DFT results

formula & symmetry & theory & calculated energy gap [eV] & expt. \\
\hline
quartz (silica) & P3$_{1}$21 & GW (G₀W₀@PBE) & 8.8 & band gap 9.0 eV (quartz, approximate) \\